tetragonal BaCu4TiO(PO4)4 (space group P42_12, tetragonal) by r2SCAN and HSE06 -> 11 component of the elastic stiffness tensor in Voigt notation 178 GPa, 12 component of the elastic stiffness tensor in Voigt notation 21.2 GPa, 13 component of the elastic stiffness tensor in Voigt notation 52.0 GPa, 33 component of the elastic stiffness tensor in Voigt notation 114 GPa, 44 component of the elastic stiffness tensor in Voigt notation 25.1 GPa, 66 component of the elastic stiffness tensor in Voigt notation 50.5 GPa
tetragonal MgAs2O4 (space group P4_2/mbc, tetragonal) by r2SCAN -> Mg-projected mean phonon frequency 348 cm⁻¹, As-projected mean phonon frequency 231 cm⁻¹, O-projected mean phonon frequency 441 cm⁻¹
monoclinic Zn4SiS6 (space group Cc, monoclinic) by r2SCAN -> 46 component of the elastic stiffness tensor in Voigt notation -2.9 GPa
Sr2Ti3O8 (space group C2/m), Sr 3d core level, reference: strontium, in space group 225 by r2SCAN -> core-electron binding energy (CEBE) measured from the VB top 130.59 eV, core-level binding energy shift -3.61 eV, core-level shift in the initial-state approximation -5.30 eV, screening contribution to ΔEB 1.69 eV
orthorhombic BaSr2O3 (space group Immm, orthorhombic) by r2SCAN -> largest ωLO among the polar modes 455 cm⁻¹
HgGeTe (space group P3m1) by r2SCAN + SOC (remark: The undoped crystal's own electrons and holes change the coefficient by 10 μV/K or more up to 10²¹ per cm³ at 300 K, up to 10²¹ at 600 K and up to 10²¹ at 900 K, and the second set's often at heavier doping and lower temperature too. Those values, of which some even have their sign reversed, hang on the overlap, and on giving electrons and holes the same relaxation time. r2SCAN can close a real gap. HSE06 gives these bands no gap) -> a-axis Seebeck coefficient αa (undoped, T = 300 K) -1 uV/K, a-axis Seebeck coefficient αa (undoped, T = 600 K) -2 uV/K, a-axis Seebeck coefficient αa (undoped, T = 900 K) -2 uV/K, intrinsic Seebeck coefficient along the c axis at 300 K -13 uV/K, intrinsic Seebeck coefficient along the c axis at 600 K -24 uV/K, intrinsic Seebeck coefficient along the c axis at 900 K -33 uV/K
monoclinic LaMo2O7F (space group P2/c, monoclinic) by r2SCAN -> Froehlich coupling parameter of the electron polaron 7.64, average energy of the polar longitudinal-optic modes 49 meV
LiAgV2O4F4 (space group P2/c) by r2SCAN -> largest ωLO among the polar modes 979 cm⁻¹
monoclinic Sr3Ta2O8 (space group C2/c, monoclinic), at a temperature of 300 K by r2SCAN -> frequency ω at which the normalized cumulative κL reaches 50% 42 cm⁻¹, frequency ω at which the normalized cumulative κL reaches 90% 115 cm⁻¹
rhombohedral La3YO6 (space group R-3, rhombohedral), XPS O 1s signal by HSE06 -> core-electron binding energy (CEBE) measured from the VB top 525.80 eV
cubic Li3Bi (space group Fm-3m) by r2SCAN -> electronic contribution to the dielectric constant 10.7, ionic permittivity 14.4, optical refractive index 3.27, birefringence 0.000, reflectivity below the band gap 0.282, electronic polarisability 13.7 Å³ per formula unit
hexagonal KSnSb (space group P6_3mc, hexagonal), holes by HSE06 + SOC -> Seebeck coefficient at 600 K and a carrier concentration of 1e+18 cm⁻³ 447 uV/K, Seebeck coefficient at 600 K and a carrier concentration of 1e+19 cm⁻³ 265 uV/K, Seebeck coefficient at 600 K and a carrier concentration of 1e+20 cm⁻³ 113 uV/K